Task: estimate the revPBE result for Na4SeS (space group P4/mmm).
Answer: energy relative to the composition-weighted average of Na2S and Na2Se in their Fm-3m forms 4.315 meV per atom

Q: What does WC give for cubic Na8SeS3 (space group Pm-3m) (remark: doubtful: it includes the strain energy of another functional's geometry)?
A: The energy relative to the composition-weighted average of Na2S and Na2Se in their Fm-3m forms is 3.171 meV per atom.